diamond cubic silicon, osmium interstitial, charge 0, spin 1, about Td symmetry, nucleus: Si with 4 Si at 2.35 to 2.36 Å, 5.95 Å from the atom with the most spin, mean of 12 alike / r²SCAN on HSE06 geometries / net spin within the atom's Voronoi cell 0.008 electrons